DFT results

| crystal | space group | method | r²SCAN+U emission energy Eem of Mn²⁺ [eV] |
|---|---|---|---|
| Mg2ZnO3 | Cmcm | r2SCAN+U, scaled to measurement | 1.72 |